First-principles data

[HSEsol] Li1 Mg3 Na1 Te4 (No. 215): calculated band gap = 3.10 eV
[r²SCAN+rVV10] F3 O4 Pb2 Re1 (No. 1): density = 7.95 g/cm³, cohesive energy = 4.94 eV/atom